Si2H6(ads) on the mixed Ni–Si termination of NiSi(010) (unit cell edges b < a < c)
functional: rev-vdW-DF2
minimum bond length from adsorbed-species silicon to surface nickel: 2.31 Å
minimum bond length from adsorbed-species hydrogen to surface nickel: 1.60 Å
longest Si–H bond in the adsorbed species: 1.72 Å
d_Si–Si of the adsorbed species: 2.36 Å

cyclo[C(CH2CH3)(SiI2)CHCHCHCH] on Ni-terminated δ-Ni2Si(100) (axes b < a < c)
functional: rev-vdW-DF2
remark: some starts fell apart, so it may be short-lived
minimum bond length from adsorbed-species silicon to surface nickel: 2.26 Å
shortest bond between an Si atom of the adsorbate and an Si atom of the surface: 2.85 Å
minimum bond length from adsorbed-species iodine to surface nickel: 2.54 Å
minimum bond length from adsorbed-species carbon to surface nickel: 2.06 Å
d_max(C-C) within the adsorbate: 1.57 Å
intra-adsorbate C–Si bond length: 1.94 Å